First-principles data

* (Mg, Ti) co-doped layered hexagonal AlN with 16.7% Mg and 16.7% Ti on the cation sites, layers held flat, ε_xx = ε_yy = +2% referred to the wurtzite phase's (0001) plane, one SQS realization, Al32Mg8Ti8N48: LDA (remark: not checked against measurements) total energy difference with respect to the wurtzite-phase film 85.8 meV per formula unit
* bixbyite-structure In2O3(111) surface hydroxylated with 3.4 bridge-bonded OH per nm², reaction O-H* + Sn(tBu)(NMe2)3 → O-Sn(tBu)(NMe2)2* + HNMe2 (first ligand exchange), 1.78 nm² slab cell: RPBE//r2SCAN+rVV10 (remark: r2SCAN+rVV10 missed its lab check on barriers; the path ends above the lowest product, and the step's own rise may be far lower) overall energy barrier including desorption (largest rise from any state to a later one) 1.34 eV
* a single Ag adatom on θ-TaN(0001), with a full layer of NH in the places of the next N: r2SCAN+rVV10 (remark: this method missed its lab check on metal adatoms; the program warned about an electronic state; the slab's magnetism may be an artefact; an idealized termination) E_ads (vs. isolated atom, negative = bound) -0.624 eV
* Si, substitutional C next to a Na interstitial defect, M_tot = 1 μ_B at q = 0, M_tot = 0 μ_B at q = -1: HISS (remark: one charge is never the lowest (negative U); the pair isn't bound at some charges; such barriers missed their lab check, and real ones can be far lower) classical electron trapping barrier from configuration-coordinate potential energy curves, defect charge 0 before capture 0.06 eV, Marcus barrier height for electron trapping at the defect with charge 0 0.03 eV, Marcus barrier for hole capture in charge state -1 0.75 eV
* Q³ α-cristobalite SiO2(101) surface (4.9 SiOH nm⁻²), band of the C-H stretch of CH2 bonded to C and N (the 3rd highest in wavenumber of 3 such; 2 modes per cell) at the reacting site after the step O-H* + SiMe3(NC4H8) → O-SiMe2(NC4H8)* + CH4, lateral cell size 1.6 nm²: r2SCAN+rVV10 (remark: such values missed their lab check in r2SCAN+rVV10; the product may have lower forms) lowest harmonic normal-mode frequency within the band 2954 cm^-1, highest harmonic frequency in the band 2968 cm^-1, ω_harm for an E-field along the surface normal 2957 cm^-1, harmonic frequency ω as probed by a surface-parallel IR field 2964 cm^-1
* AlN, Al-site Y, M_tot = 1 μ_B at q = +1, M_tot = 0 μ_B at q = 0: r2SCAN (remark: one charge would lose its carrier to a band; from an extrapolated curve; such values missed their lab check) reorganization energy in charge state +1, from the optimized geometry of charge state 0 0.38 eV, Huang–Rhys S of the final charge state +1 after a vertical transition at the geometry of charge state 0 8.2
* amorphous HfO2/amorphous SiO2 stack sandwiched between TiN(001) electrodes with 1.7 additional oxygen atoms/nm², O atom (bonded to 2 Hf at 2.05 to 2.14 Å and 1 Ti at 2.06 Å; 2.8 Å from the defect's centre; 2.1 Å into the amorphous HfO2 from the electrode's outer plane) at an N vacancy (in the electrode's outer plane against the amorphous HfO2) in a stack: r2SCAN ΔSCF (remark: atoms' shifts narrowly missed their lab check; one small model of the interface; the stack has a lower, rebuilt form) ΔBE (O 1s, same atom, with defect minus without) 0.11 eV
* HfZrO4 in Pc, W on Hf's site next to interstitial H, net spin 2 μB at charge +1 and 1 μB at charge 0, in a metastable form at charge 0: r2SCAN (remark: the host also self-traps holes; such energies were too low in their lab check) E_em for hole capture at q = 0 (vertical, if radiative) 3.03 eV
* Ru(EtCp)2 adsorbed on bare β-Si3N4(0001), adsorbed as the whole molecule, 0.67 per square nanometre: r2SCAN+rVV10 (remark: partly dissociated, with a bond stretched by over 18%; the surface is metastable, as it has a lower form) deformation energy of the surface 1.98 eV, adsorbate contribution to the deformation energy 6.76 eV, interaction energy between the distorted adsorbate and distorted surface -12.31 eV, nonlocal correlation contribution to the adsorption energy (dispersion) -0.87 eV
* Ga2O3 with an amorphous structure, Ga atom (bonded to 5 O at 1.86 to 2.02 Å), pristine structure from quench run 6: r2SCAN with semicore states (remark: such values missed their lab check; a learned potential made the glass) ⁷¹Ga quadrupolar coupling constant C_Q -13.0 MHz
* 4H-SiC, C-site N next to C-site N, charge-state-specific ground-state geometry: r2SCAN (remark: the pair may not be bound; not checked against measurements) minimum principal component of the elastic dipole tensor, charge state +2, Fermi level at the valence band maximum (positive for expansion) -13.7 eV, middle eigenvalue of the elastic dipole tensor, charge state +2, E_F at the valence band maximum (positive for lattice expansion) -4.1 eV, elastic dipole tensor, max. principal value (q = +2, E_F at VBM, > 0 for expansion) -3.4 eV
* zinc blende GaN with Zn on 25% of the cation sites and W on 8.33% of the cation sites, stress-free, one quasi-random Ga32Zn12W4N48 cell: LDA (remark: not checked against measurements) lattice parameter a 4.499 Å